Simulation summary

formula & space group & system & method & remark & energy of formation [eV] \\
\hline
HfPt$_{3}$Se$_{6}$Te$_{2}$ & #156 & neutral Pt-on-Te antisite defect (site 1 of 2), 36-atom cell, from the pure elements & HSE06+D3(BJ) & doubtful: it includes the strain energy of another functional's geometry & 1.96 \\
Cu2PtC6N8H6 & P-3m1 & neutral Cu vacancy, 69-atom cell, from the pure elements & r2SCAN+D3(BJ) & - & 2.23 \\
Pd$_{6}$S & #163 & neutral interstitial Pd, 42-atom cell, Pd-rich & r2SCAN-L & doubtful: it includes the strain energy of another functional's geometry & 3.17 \\
UAu2Al2 & Cmme & neutral Al-on-U antisite, 30-atom cell, from the pure elements & PBEsol+D4 & not the ground state; doubtful: it includes the strain energy of another functional's geometry & 1.09 \\
In$_{5}$Ga$_{3}$As$_{5}$Sb$_{3}$ & #8 & neutral interstitial In, 48-atom cell, from the pure elements & vdW-DF-cx & doubtful: it includes the strain energy of another functional's geometry & 1.93 \\
YLuGe$_{2}$O$_{7}$ & #5 & neutral Ge vacancy defect, 33-atom cell, from the pure elements & HSE06 & doubtful: it includes the strain energy of another functional's geometry & 12.75 \\
MgPt$_{2}$Al & #139 & neutral Pt vacancy defect, 32-atom cell, from the pure elements & PBEsol & - & 2.15 \\
ordered In$_{0.125}$Ga$_{0.875}$P & #38 & neutral Ga vacancy defect (site 3 of 4), 32-atom cell, from the pure elements & PET-MAD-S 1.6 (machine-learned potential) & - & 4.59 \\